DFT results

bare Ir(111) surface, surface Ir atom (bonded to 9 Ir, and to Ru of the adsorbate; level with the adsorbate-free surface's top heavy atom) beside intact adsorbed RuCp2, coverage = 0.98/nm2
functional: PBEsol ΔSCF on r2SCAN+rVV10 geometries
remark: its lab check passed, but had no case like this; partly dissociated, with a bond stretched by over 18%; at best metastable, as a reacted form is lower
core-level Ir 4f7/2 binding energy (from the Fermi level, calibrated to one measured line): 60.42 eV
core-level Ir 4f7/2 binding-energy shift (relative to the substrate's own line): -0.39 eV